rev-vdW-DF2 predicts that LaPtZn in P$\bar{6}$m2, no. 187 has a computed bandgap of 0.00 eV.
HSE06 predicts that InPOTeSe$_2$ in P1, no. 1 has a computed bandgap of 2.44 eV.